DFT results

Crystal	System	Method	Remark	Result
reaction CuI* + Al* → AlI* + Cu* on Al-terminated θ-CuAl2(001) precovered with 15.7 Al per nm²	slab area 1.46 × 10⁻¹⁴ cm² per cell	harmonic transition-state theory on r²SCAN+rVV10//rev-vdW-DF2	the same calculation in rev-vdW-DF2 missed its lab check on clean surfaces' barriers; the surface itself rearranges; it may split as it lands; the barrier may be too low, as DFT didn't follow the whole path; DFT didn't follow the whole path	log10 of the forward rate coefficient in s⁻¹ per surface site at 200 °C, for unit coverages of the reactants 7.4; log10 of the forward rate coefficient in s⁻¹ per surface site at 300 °C, for unit coverages of the reactants 8.3; log10 of the forward rate coefficient in s⁻¹ per surface site at 400 °C, for unit coverages of the reactants 8.9
the reaction Si2Cl6* → SiCl2SiCl3* + Cl* on Si-terminated C54-TiSi2(111) precovered with 3.7 N(CH3)2 per nm²	1.36 nm² cell	harmonic transition-state theory on rev-vdW-DF2	this method missed its lab check on clean surfaces' barriers; the barrier may be too low, as DFT didn't follow the whole path; may be too fast, as any rise to the separated fragments isn't counted	log10 of the rate constant of the forward reaction in s⁻¹ at 200 °C 4.6; log10 of the rate constant of the forward reaction in s⁻¹ at 300 °C 6.2; log10 of the rate constant of the forward reaction in s⁻¹ at 400 °C 7.3; log10 of the reactive sticking probability at 300 °C, assuming no blocking by the layer -7.0
reaction Ru(hfac)2(CO)2* → Ru(CF3C(O)CC(CF3)O)(hfac)(CO)2* + H* on Ru(0001) precovered with 3.8 CO per nm²	1.59 nm² cell, hfac: hexafluoroacetylacetonate	harmonic transition-state theory on optB88-vdW//rev-vdW-DF2	the same calculation in rev-vdW-DF2 missed its lab check on clean surfaces' barriers; the barrier may be too high, as the path starts above the reactants' lowest state; may be too fast, as any rise to the separated fragments isn't counted	log10 of the rate constant of the forward reaction in s⁻¹ at 200 °C 2.2; log10 of the rate constant of the forward reaction in s⁻¹ at 300 °C 4.0; log10 of the rate constant of the forward reaction in s⁻¹ at 400 °C 5.2
H₂O* → OH* + H* on EtCp-precovered Mo(110) (2.3 EtCp/nm²)	slab area 1.75 × 10⁻¹⁴ cm² per cell	harmonic transition-state theory on optB88-vdW//rev-vdW-DF2	the same calculation in rev-vdW-DF2 missed its lab check on clean surfaces' barriers	log10 of the rate constant of the forward reaction in s⁻¹ at 200 °C 11.7; log10 of the rate constant of the forward reaction in s⁻¹ at 300 °C 11.9; log10 of the rate constant of the forward reaction in s⁻¹ at 400 °C 12.1; base-10 logarithm of the per-site reverse rate constant in s⁻¹ at 300 °C and unit coverages -2.1
the reaction CO2* → CO* + O* on Hf/N-terminated HfN(100)	-	harmonic transition-state theory on r²SCAN+rVV10//rev-vdW-DF2	the same calculation in rev-vdW-DF2 missed its lab check on barriers	log10 of the rate constant of the forward reaction in s⁻¹ at 200 °C 9.2; log10 of the rate constant of the forward reaction in s⁻¹ at 300 °C 10.0; log10 of the rate constant of the forward reaction in s⁻¹ at 400 °C 10.6; base-10 logarithm of the per-site reverse rate constant in s⁻¹ at 300 °C and unit coverages 9.7; log₁₀ of the surface reaction probability per collision from the gas phase at 300 °C 0.0
dissociation of adsorbed MoI₄ into MoI₃* and I* on Si-terminated Mo₃Si(110) bearing 7.4 CH₃ per nm²	slab area 1.35 × 10⁻¹⁴ cm² per cell	harmonic transition-state theory on rev-vdW-DF2	this method missed its lab check on clean surfaces' barriers; the layer has a lower arrangement that the search missed; the layer rearranges into a higher form than its reference, and a lower one may exist; only an estimate, as no saddle converged; may be too fast, as any rise to the separated fragments isn't counted	log10 of the rate constant of the forward reaction in s⁻¹ at 200 °C 5.5; log10 of the rate constant of the forward reaction in s⁻¹ at 300 °C 6.6; log10 of the rate constant of the forward reaction in s⁻¹ at 400 °C 7.4
W(CO)₄* → W(CO)₃* + CO* on W(110)	-	harmonic transition-state theory on rev-vdW-DF2	this method missed its lab check on barriers; a ligand is bound by another atom than usual	log10 of the rate constant of the forward reaction in s⁻¹ at 200 °C 3.8; log10 of the rate constant of the forward reaction in s⁻¹ at 300 °C 5.6; log10 of the rate constant of the forward reaction in s⁻¹ at 400 °C 6.9
CH₂CH₂I(a) → C₂H₄(a) + I(a) on the Pt(111) facet	-	harmonic transition-state theory on rev-vdW-DF2	this method missed its lab check on barriers	log10 of the rate constant of the forward reaction in s⁻¹ at 200 °C 12.7; log10 of the rate constant of the forward reaction in s⁻¹ at 300 °C 12.8; log10 of the rate constant of the forward reaction in s⁻¹ at 400 °C 12.9; base-10 logarithm of the per-site reverse rate constant in s⁻¹ at 300 °C and unit coverages 0.5
reaction AlH2(dmap)* → AlH(dmap)* + H* on Ni(111)	dmap: 1-dimethylamino-2-propoxide	harmonic transition-state theory on RPBE//rev-vdW-DF2	no saddle, as the path falls straight to the products; further bonds break past the saddle	log10 of the rate constant of the forward reaction in s⁻¹ at 200 °C 6.5; log10 of the rate constant of the forward reaction in s⁻¹ at 300 °C 7.6; log10 of the rate constant of the forward reaction in s⁻¹ at 400 °C 8.4; log₁₀ of the surface reaction probability per collision from the gas phase at 300 °C -4.2
CCHCHCHCC* → CCHCHCHC* + C* step on the Si-terminated (210) surface of TiSi (axes b < c < a)	-	harmonic transition-state theory on r²SCAN+rVV10//rev-vdW-DF2	the same calculation in rev-vdW-DF2 missed its lab check on barriers	log10 of the rate constant of the forward reaction in s⁻¹ at 200 °C -0.1; log10 of the rate constant of the forward reaction in s⁻¹ at 300 °C 2.2; log10 of the rate constant of the forward reaction in s⁻¹ at 400 °C 3.8
loss of one H atom from adsorbed AlH₂(CH₃) to the Al/Ru-terminated RuAl(110) surface, leaving AlH(CH₃)* and H*	-	harmonic transition-state theory on RPBE//rev-vdW-DF2	a bond is so stretched that an adsorbate may be little more than its pieces	log10 of the rate constant of the forward reaction in s⁻¹ at 200 °C 12.1; log10 of the rate constant of the forward reaction in s⁻¹ at 300 °C 12.2; log10 of the rate constant of the forward reaction in s⁻¹ at 400 °C 12.3
reaction Al(acac)* → Al* + acac* on Al/Cu-terminated η2-CuAl(001) (axes b < c < a)	acac: acetylacetonate	harmonic transition-state theory on rev-vdW-DF2	this method missed its lab check on barriers; DFT didn't follow the whole path	log10 of the rate constant of the forward reaction in s⁻¹ at 200 °C 1.3; log10 of the rate constant of the forward reaction in s⁻¹ at 300 °C 3.7; log10 of the rate constant of the forward reaction in s⁻¹ at 400 °C 5.3; base-10 logarithm of the per-site reverse rate constant in s⁻¹ at 300 °C and unit coverages 6.3